DFT-r2SCAN predicts that Sc at the Si position neighboring B at the Si position in 4H-SiC (space group P63mc) (4H polytype, charge -1, Cs symmetry, local vibrational mode: the 4th highest of 4, mostly of atoms other than the defect's B, in a phonon gap) (remark: its lab check passed, but had no case like this) has a harmonic wavenumber of 679 cm-1 and a harmonic wavenumber (¹⁰B in place of ¹¹B at the defect's B) of 682 cm-1.
rev-vdW-DF2 gives the band of the O-H stretch of OH bonded to Hf (one mode per cell) at the reacting site before the step O-H* + RuCp2 → O-Ru(C5H5)* + CpH on hydroxylated monoclinic HfO2(-111) with terminal and bridging OH densities of 2.3 and 2.3 nm⁻² respectively (1.3 nm² surface cell) (remark: such values missed their lab check in r2SCAN+rVV10) a harmonic wavenumber of 3687 cm-1.